compound  space group  case  theory  remark  result  observed
ordered Si$_{1.5}$Ge$_{0.5}$C(100) slab  I$\bar{4}$m2  8.2 Å film  PBEsol  -  mean distance to the nearest neighbour 1.957 Å; distance between the film's outermost nuclei 8.146 Å; shortest distance between two atoms 1.813 Å  -
ordered PdTeSe$_{0.5}$S$_{0.5}$  P3m1  neutral missing Pd atom (next to 6 Te), 36-atom cell  PBE+D3(BJ)  -  mean outward shift of the defect site's first shell of neighbours -0.125 Å; largest shift of a host atom 0.352 Å  -
HfTaW$_2$O$_8$  P$\bar{1}$  -  PBE  doubtful: it includes the strain energy of another functional's geometry  formation energy -2.32 eV/atom  -
ordered CdSe$_{0.5}$S$_{0.5}$  P$\bar{4}$m2  neutral missing Cd atom (next to 4 Se), 24-atom cell  PBEsol  doubtful  calculated widest gap near the Fermi level 0.754 eV  -
ordered Ge$_{0.75}$Si$_{0.25}$(11$\bar{2}$0) slab  R3m  7.9 Å film, hydrogen-capped  PBEsol  -  surface energy relative to the bulk and H2 molecules 0.316 J/m²  -
Cd$_3$Se$_2$S  Cmc2$_1$  -  PBEsol  -  calculated band gap 0.71 eV  -
Ga$_3$P$_2$As(11$\bar{2}$0) slab  P3m1  3.9 Å film  WC  -  ionization energy 5.49 eV  -
ordered Sn$_{0.25}$Ge$_{0.25}$Si$_{0.5}$O$_2$  C2  -  MACE-MPA-0 (machine-learned potential)  -  volume 16.8 Å³/atom  -
W4SSe7  Cm  -  r²SCAN+D3(BJ)  -  mean spacing of the layers 6.511 Å  -
MgSnN2  R3m  (11-20) surface, 10.1 Å film  LDA  -  mean distance to the nearest neighbour 2.001 Å; distance between the film's outermost nuclei 8.603 Å; shortest distance between two atoms 1.921 Å  -
ordered MnHf$_{0.5}$Ti$_{0.5}$O$_3$  R3  Zr at the Hf position, 1 in 4  LDA  -  calculated widest gap near the Fermi level 0.618 eV; calculated gap between filled and empty levels 0.618 eV  -
ceria (CeO$_2$)  -  (111) slab, 6.3 Å film  PBEsol  doubtful: it includes the strain energy of another functional's geometry  surface energy 0.86 J/m2  CeO2 (Fm-3m): mean surface energy 1.16 J/m² (surface enthalpy, anhydrous surface, averaged over facets, calorimetry on nanoparticles)
ordered Hg$_{0.5}$Zn$_{0.5}$S$_{0.5}$Se$_{0.5}$(11$\bar{2}$0) slab  P3m1  10.1 Å film  PBEsol  -  ionization energy 5.52 eV  -
wurtzite AlN  P63mc  (10-10) surface, 10.8 Å film  PBEsol  -  electron affinity 3.04 eV  AlN (wurtzite, P63mc): electron affinity 1.9 eV (298 K)
InGaAlSb$_3$(100) slab  Imm2  8.9 Å film  AM05  -  calculated smallest direct gap 0.746 eV  -
RuSeTe  Pmn2$_1$  -  PBE  doubtful  mean electronic relative permittivity 20.28; long-wavelength refractive index (mean over directions) 4.503  -
SrPbHfTiO$_6$  Pmm2  -  r²SCAN  doubtful  mean electron effective mass 0.84 m_e  -
Ti$_3$Cr$_2$N$_5$  C2/m  -  r²SCAN  -  mean distance from Cr to its 6 nearest neighbours 2.082 Å  -
TaW  -  (010) film, about 9 Å thick ({110} on the underlying cubic axes), with Mo for the outermost Ta  PBEsol  -  work function 4.66 eV  -
CoNi$_3$Si$_8$  Pm$\bar{3}$m  Mn at the Ni position, 1 in 6  PBE  -  density of states within about 0.4 eV of the Fermi level 0.266 states/eV per atom  -
MoS$_2$ (molybdenum disulfide)  -  neutral missing Mo atom in a sheet, under +1.5% of biaxial strain in its plane, 36-atom cell  LDA  -  electron affinity 5.79 eV  -
TiTaNb$_2$N$_4$  P3m1  neutral missing Ti atom, under +1.5% of biaxial strain in the (0001) plane, 32-atom cell, from the pure elements  PBEsol  -  formation energy 3.25 eV  -
4H-tin diselenide  -  2D sheet, 3 layers  HSE06  -  calculated smallest direct gap 1.401 eV  bulk SnSe2 (CdI2 type, P-3m1): smallest direct gap 1.62 eV (single crystal, 300 K, forbidden direct transitions, optical absorption edge)
In$_3$As$_2$Sb(100) slab  I$\bar{4}$m2  4.4 Å film  SCAN  -  electron affinity 3.75 eV  -